Computed values

H-terminated Si(001)-(2×1), neutral Te atom on Si's site, 2.36 nm² cell by RPBE//r2SCAN+rVV10 (remark: r2SCAN+rVV10 missed its lab check; includes a rearrangement of the surface) -> ΔE(9→3) under a dimer row, negative when favorable -0.27 eV